First-principles data

GeBiSbTe4 in Cm | r2SCAN+rVV10 | a-axis lattice constant 28.90 Å | b-axis lattice constant 4.263 Å | cell parameter along the c axis 7.399 Å | density 6.681 g/cm3 | average nearest-neighbor distance ⟨d_NN⟩ 2.978 Å | ∠(a, c) of the conventional cell 94.81 °
AlMg5Ag4 in P4/mmm | DFT (PBEsol) (remark: doubtful: the k-mesh, or the interpolation on it, may be too coarse) | a-axis lattice constant 3.124 Å | cell parameter along the c axis 18.47 Å